{"compound": "HoRbSe2", "space_group": "R-3m, #166", "method": "HSE", "remark": "4f levels left out", "theoretical direct band gap [eV]": 3.57}
{"compound": "HgAg2S2", "space_group": "C2/m, #12", "method": "HSE", "theoretical direct band gap [eV]": 2.27}